{"formula": "Ge dangling bond, two Ge and one Si backbonds, near the SiO2/Si0.25Ge0.75(001) interface with relaxed Si0.25Ge0.75", "case": "in the Si0.25Ge0.75, 0.5 Å away from interface 2", "xc": "TASK", "remark": "one site in one model; one charge is only metastable; the same calculation in HSE06 failed its lab check on Si and SiC", "ε(+1/0) − E_VBM, Si0.25Ge0.75 [eV]": -0.92, "ε(0/-1) − E_VBM, Si0.25Ge0.75 [eV]": -0.16}